Calculated properties

Within r2SCAN-D4//ωB97X-D3(BJ), the reaction CrO₂(NH₂)₂(g) + e⁻ → CrO₂(NH₂)⁻(g) + NH₂(g) (remark: not checked against measurements; the double hybrid and the other functionals disagree; a structure keeps a stray imaginary mode) is found to have a thermochemical threshold energy at 0 K of 1.08 eV.
Within ωB97M-V//ωB97X-D3(BJ), gaseous Ti(OEt)2⁺ (cation of: diethoxotitanium) is found to have a ground-state spin multiplicity of 2.
Within DFT-PBEsol, CaGe₂Ni₂ (space group I4/mmm) (relaxed using the r2SCAN functional) is found to have a mean Fermi velocity of 5.50 ×10⁵ m/s.
the NH₂* + O* -> NH* + OH* step on the Si-terminated NbSi₂(101̄2) slab was studied in RPBE//rev-vdW-DF2 (remark: the surface itself rearranges; the barrier may be too low, as DFT didn't follow the whole path), where its activation barrier from the separately adsorbed reactants equals 1.18 eV.
the aluminum–bismuth neutral-atom pair in isolation (lowest state found, impact parameter b = 0, vs. Ecm) was studied in scalar-relativistic LDA (remark: not checked against measurements; lacks spin-orbit coupling, which matters here), where its distance of closest approach (at 1 eV) equals 1.889 Å, its distance of closest approach (at 3 eV) equals 1.791 Å, its distance of closest approach (at 10 eV) equals 1.596 Å, its distance of closest approach (at 30 eV) equals 1.351 Å and its distance of closest approach (at 100 eV) equals 1.065 Å.
cubic rocksalt (B1) GaN with 4.17% lutetium substitution on the cation sublattice (no applied stress, one SQS realization with cell contents Ga₄₆Lu₂N₄₈) was studied in r2SCAN+rVV10 (remark: not checked against measurements), where its lattice constant a equals 4.238 Å.
Within DFT-HSE06, one Cl atom replacing one O atom in amorphous In-Zn oxide (In:Zn atomic ratio 1:2) (O site, d(O–Zn) = 1.95, 2.03 Å and d(O–In) = 2.12, 2.51 Å in the defect-free cell, EF = E_CBM, chemical potentials from ½Cl₂ and ½O₂) (remark: a learned potential made the glass; not checked against measurements; one site in one model) is found to have a formation energy (charge +1) of 0.72 eV.
Within DFT-r2SCAN, Cl diffusion along the coincidence interface of Mo(110) with Ti-terminated TiN(111) (surface cell ratio 14:13, misorientation 0.8°, ε1 = 0.2% and ε2 = -2.7% in TiN) (remark: this method missed its lab check; an idealized interface) is found to have a migration barrier of the Cl interstitial or interstitialcy (along [-111]) of 2.19 eV and a migration barrier of the Cl interstitial or interstitialcy (along [1-12]) of 2.19 eV.
the Rh(η4-C4H6)Cp/purge/O₃/purge sequence for thermal ALD of Rh on Rh(111) (doses: 10 Pa for 2 s then 100 Pa for 10 s, with 5 s purges) was studied in a mean-field microkinetic model on rev-vdW-DF2 (worse than guessing on published processes) (remark: this model missed its lab check; the precursor already loosens a ligand as it lands; the model has no sink for the precursor's carbon, so any that stays limits growth; no sign that the precursor is stable; rests on which adsorbates are assumed to crowd each other; the precursor may go on decomposing, so the real window may end far lower; the film may be impure), where its highest temperature of the ALD window (scanned from 50 to 400 °C) equals 400 °C.
HNEtMe adsorbed on hydroxylated monoclinic ZrO2(-111), with 4.5 bridging OH per nm² (not dissociated, surface concentration 0.75E14 cm-2) was studied in r2SCAN+rVV10, where its deformation energy of the surface equals 0.18 eV, its deformation energy of the adsorbate equals 0.09 eV, its interaction energy of the deformed adsorbate and surface equals -1.63 eV and its nonlocal dispersion term of the adsorption energy equals -0.38 eV.
the wet-etch reaction in which aqueous F⁻ breaks the Si-Si bond of silicon modeled as a SiH₂(OH)-SiF₃ cluster (associative attack at 1 molar etchant, with 3 more water molecules included explicitly) was studied in ωB97M-V/SMD//B3LYP-D4 (remark: this method missed its lab check), where its gas-phase electronic part of the Gibbs energy barrier at 25 °C equals -109.8 kJ/mol, its continuum solvation part of the Gibbs energy barrier at 25 °C equals 61.5 kJ/mol, its zero-point part of the Gibbs energy barrier at 25 °C equals 13.4 kJ/mol, its thermal enthalpy part of the Gibbs energy barrier at 25 °C equals -3.1 kJ/mol and its entropic (-TΔS) part of the Gibbs energy barrier at 25 °C equals 62.8 kJ/mol.
Within r2SCAN on HSE06 geometries, Mn on Si's site in beta-Si3N4 (space group P63/m) (charge -1, spin 2, about Cs symmetry, nucleus: Si with 4 N at 1.70 to 1.74 Å, 2.99 Å from the atom with the most spin) (remark: the isotropic part lacks core polarization) is found to have an isotropic ²⁹Si hyperfine coupling a of -5.84 MHz and an axial ²⁹Si hyperfine coupling b (A∥ = a + 2b) of -0.78 MHz.
Rh5 adsorbed on CH₃-terminated α-cristobalite SiO₂(101) (4.9 Si-CH₃/nm²) (lowest-energy geometry found, no chemical reaction with the support) was studied in DFT-PBEsol (remark: the same calculation in r2SCAN+rVV10 missed its lab check; an atom lies within the surface; rests on an intact structure that is metastable against reacting with the surface), where its binding energy per atom against isolated adatoms (positive if bound) equals 1.30 eV and its energy to detach one atom as an isolated adatom equals 1.70 eV.
Within PW6B95-D3(BJ)//ωB97X-D3(BJ), the gas-phase complex formed between MoO₂Cl₂ and NH₃ prior to the addition step that gives MoO(NH₂)(OH)Cl₂ (multiplicity = 1) (remark: not checked against measurements) is found to have an enthalpy at 298 K relative to the separated reactants of -63.9 kJ/mol.
the aqueous cleavage of the Si-Si bond of SiH-Si under the dimer of a nine-atom cage cut from Si(100) and capped with H (a cluster model of silicon) by F⁻ (3 additional explicit water molecules, 1 M etchant, direct pathway without adduct formation) was studied in ωB97M-V/SMD//B3LYP-D4 (remark: this method missed its lab check), where its gas-phase electronic part of the Gibbs energy barrier at 25 °C equals 5.7 kJ/mol, its continuum solvation part of the Gibbs energy barrier at 25 °C equals 69.8 kJ/mol, its zero-point part of the Gibbs energy barrier at 25 °C equals -12.5 kJ/mol, its thermal enthalpy part of the Gibbs energy barrier at 25 °C equals 1.0 kJ/mol and its entropic (-TΔS) part of the Gibbs energy barrier at 25 °C equals 54.3 kJ/mol.
a vacuum-separated HfO₂ (111) slab containing 3 cation planes and constructed from the non-centrosymmetric orthorhombic structure (space group Pca2_1) (polar axis along c, 4 H₂O adsorbed on each surface per 45 Å² cell) was studied in one-shot HSE06 on r2SCAN+rVV10 orbitals and geometries (remark: the same calculation in r2SCAN+rVV10 missed its lab check; includes the effect of the field from its faces' net charge), where its energy change from the bare film (per H2O taken up, negative if favorable) equals -1.006 eV.